At the AM05 level, IrNi$_8$ (I4/mmm) shows a magnetization M of 0.63 μB/atom.
At the BLYP level, MnCo7 (P-6m2) (remark: doubtful) shows a density of states N(E) averaged over approximately E$_F$ ± 0.2 eV of 0.983 states/eV per atom, a spin polarization near the Fermi level of -36.27 % and a largest local magnetic moment (spin contribution) of 2.346 μ_B.
According to GGA-PBEsol, PtTi (R$\bar{3}$m) has a density of states N(E) averaged over approximately E$_F$ ± 0.4 eV of 1.239 states/eV per atom and an energy relative to the P213 phase of 206.3 meV atom⁻¹.
At the HSE level, CdInPS (R3m) shows a single-crystal elastic constant C33 of 116.4 GPa, a single-crystal elastic constant C44 of 23.19 GPa, a ν$_{VRH}$ of 0.315, a longitudinal acoustic velocity (polycrystalline average) of 4.639 km/s, a polycrystalline transverse sound velocity of 2.411 km/s and a θ$_D$^el of 272.5 K.
According to GW (G0W0 from r²SCAN), Rb$_2$PdH$_6$ (Fm$\bar{3}$m) ((001)-plane biaxial strain: +0.5%) has a calculated band gap of 6.17 eV.
According to HSE, TiTaNiAl$_5$ (P4/mmm) has a density of states N(E) averaged over approximately E$_F$ ± 0.2 eV of 0.414 states/eV per atom, a spin polarization near the Fermi level of -14.71 % and a largest local magnetic moment (spin contribution) of 1.076 μ_B.
According to HSE, ScAuAl (P$\bar{6}$2m) has a density of states N(E) averaged over approximately E$_F$ ± 0.2 eV of 0.198 states/eV per atom.
According to PET-OMat-S (machine-learned potential), Al$_3$NiPt (P3m1) has a ΔH$_f$ of -0.79 eV atom⁻¹.
According to HSE, In3GaSb4 (I-42m) (+2% uniaxial strain along [110], other dimensions held) has a calculated band gap of 0.16 eV.
According to r²SCAN, In$_3$Ga$_2$BSb$_6$ (P3m1) has a ρ of 5.600 g/cm3, a nearest-neighbor distance averaged over all atoms of 2.626 Å, a unit-cell parameter a of 4.395 Å, a cell parameter along the c axis of 21.72 Å and an average distance from the Sb site to its first coordination shell of 2.694 Å.
According to GGA-PBEsol, HfCrPt$_6$ (P4/mmm) has a ΔH$_f$ of -0.65 eV atom⁻¹.
At the MACE-MPA-0 (machine-learned potential) level, ordered Hf$_{0.5}$Zr$_{0.5}$Zn$_2$ (Immm) shows a ΔH$_f$ of -0.26 eV atom⁻¹.